Computed values

Task: estimate the DD-r2SCAN result for a vacancy of O in HfO2 (space group Pca21) (on the O site with 4 Hf neighbours at a mean 2.18 Å, net spin 0 μB at charge 0 and 1 μB at charge -1) (remark: such values missed their lab check).
Answer: relaxation energy (charge 0, from the geometry of charge -1) 0.91 eV, Huang Rhys factor (charge 0, from the geometry of charge -1) 27, effective phonon energy (charge 0, along the 0/-1 configuration coordinate) 27 meV, relaxation energy (charge -1, from the geometry of charge 0) 0.81 eV, Huang Rhys factor (charge -1, from the geometry of charge 0) 24 and effective phonon energy (charge -1, along the 0/-1 configuration coordinate) 26 meV

Q: What does DD-r2SCAN give for the point defect Ti_i in beta-N4Si3 (space group P63/m) (M_tot = 2 μ_B at q = +2, M_tot = 3 μ_B at q = +1) (remark: such values missed their lab check)?
A: The relaxation energy (charge +2, from the geometry of charge +1) is 0.53 eV, the Huang Rhys factor (charge +2, from the geometry of charge +1) is 5.6, the effective phonon energy (charge +2, along the +2/+1 configuration coordinate) is 81 meV, the relaxation energy (charge +1, from the geometry of charge +2) is 0.52 eV, the Huang Rhys factor (charge +1, from the geometry of charge +2) is 5.6 and the effective phonon energy (charge +1, along the +2/+1 configuration coordinate) is 80 meV.

Task: estimate the HSE06 hybrid DFT result for the point defect Pd_Si in alpha-quartz O2Si (space group P3221) (spin state with total moment 1 μB for defect charge -1 and 0 μB for defect charge -2, metastable form of the defect at charge -1) (remark: a lower state was found; such values missed their lab check).
Answer: relaxation energy (charge -1, from the geometry of charge -2) 1.18 eV, Huang Rhys factor (charge -1, from the geometry of charge -2) 46, effective phonon energy (charge -1, along the -1/-2 configuration coordinate) 19 meV, relaxation energy (charge -2, from the geometry of charge -1) 1.20 eV, Huang Rhys factor (charge -2, from the geometry of charge -1) 38 and effective phonon energy (charge -2, along the -1/-2 configuration coordinate) 25 meV

Task: estimate the HSE06 hybrid DFT result for Be on Si's site in diamond cubic Si (space group Fd-3m) (net spin 1 μB at charge -1 and 0 μB at charge -2) (remark: from an extrapolated curve; such values missed their lab check).
Answer: relaxation energy (charge -1, from the geometry of charge -2) 0.12 eV and Huang Rhys factor (charge -1, from the geometry of charge -2) 4.3

Task: estimate the HSE06 hybrid DFT result for the P_Si–H_i pair in 4H-CSi (at the h site of Si, total magnetic moment 0 μ_B for q = +2 and 1 μ_B for q = +1, metastable configuration for q = +2) (remark: one charge is never the lowest (negative U); the pair isn't bound at some charges; from an extrapolated curve; such values missed their lab check).
Answer: relaxation energy (charge +1, from the geometry of charge +2) 1.65 eV